Computed values

| compound | space group | case | method | remark | intragranular κ_lat along the a axis (grain size 100 nm) [W/m-K] | single-grain lattice thermal conductivity κl (b axis, 100 nm grain) [W/m-K] | c-axis lattice thermal conductivity of a single 100 nm grain [W/m-K] |
|---|---|---|---|---|---|---|---|
| Y2ZnTiO6 | R3 | at 300 K | r²SCAN | - | 3.7 | 3.7 | 3.1 |
| RbErO2 | R-3m | at 600 K | r²SCAN | - | 4.0 | 4.0 | 1.9 |
| BiSr₄AsO | I4mm, #107 | T/K = 300 | r²SCAN+rVV10 | - | 1.6 | 1.6 | 1.0 |
| clinopyroxene NiCaGe₂O₆ | - | T/K = 600 | r²SCAN+U | - | 2.4 | 2.2 | 3.3 |
| RhScLa₂O₆ | P2₁/c, #14 | T/K = 300 | r²SCAN | - | 3.0 | 2.9 | 3.0 |
| In₃TeSe₃ | R3̄, #148 | T/K = 300 | r²SCAN+rVV10 | metallic, and in good metals electrons carry most of the heat; the lattice part leaves out scattering by electrons, so may be too high | 1.2 | 1.2 | 0.34 |
| MgGa4O7 | C2/c | at 300 K | r²SCAN | - | 3.9 | 3.1 | 6.1 |
| terbium oxysulfide | P3̄m1, #164 | T/K = 300 | r²SCAN | - | 11 | 11 | 5.1 |